compound  space group  system  method  remark  result
orthorhombic SrLuCuSe3 (strontium lutetium copper selenide)  Cmcm  -  r²SCAN  -  frequency of the strongest IR mode 134 1/cm; maximum IR mode intensity 360 km/mol; IR intensity summed over all modes 1142 km/mol; highest LO frequency of the IR-active modes 206 1/cm
NbS2F2  P-1  at 600 K  r²SCAN+rVV10  -  upper cut-off frequency enclosing 50% of the integrated spectral thermal conductivity κ(ω) for 100 nm grains 69 1/cm; upper cut-off frequency enclosing 90% of the integrated spectral thermal conductivity κ(ω) for 100 nm grains 159 1/cm
tetragonal pentaniobium trisilicide  I4/mcm  -  r²SCAN  -  root-mean-square Fermi velocity 0.49 ×10⁶ m/s; total DOS at the Fermi level (both spins) 0.36 per eV per atom; total e–ph coupling constant 0.31; electron-phonon coupling parameter for transport 0.31; phonon energy at which the cumulative transport electron-phonon coupling reaches half its total 22 meV; ħω_ph at 50% of cumulative ρ(77 K) 21 meV
orthorhombic Ca5As4 (calcium arsenide)  Cmce  conduction electrons  HSE06 + spin-orbit coupling  -  (PF/τ)_max (300 K) 54 ×10¹⁰ W/(m K² s); (PF/τ)_max (600 K) 81 ×10¹⁰ W/(m K² s); (PF/τ)_max (900 K) 94 ×10¹⁰ W/(m K² s)
Ba3Lu2O6  I4/mmm  holes  r²SCAN + spin-orbit coupling  -  thermopower at 600 K for a doping level of 1e+18 cm⁻³ 754 μV/K; thermopower at 600 K for a doping level of 1e+19 cm⁻³ 556 μV/K; thermopower at 600 K for a doping level of 1e+20 cm⁻³ 358 μV/K; thermopower at 600 K for a doping level of 1e+21 cm⁻³ 172 μV/K
monoclinic CaBO3H  P21/c  conduction electrons  HSE06 + spin-orbit coupling  -  thermopower at 600 K for a doping level of 1e+18 cm⁻³ -499 μV/K; thermopower at 600 K for a doping level of 1e+19 cm⁻³ -303 μV/K; thermopower at 600 K for a doping level of 1e+20 cm⁻³ -128 μV/K
FeAs2O6  C2/m  -  r²SCAN+U  without LO-TO splitting  top zone-centre optical mode 744 1/cm
triclinic MoC4O4F6  P-1  -  r²SCAN+U+rVV10  without LO-TO splitting  top zone-centre optical mode 1651 1/cm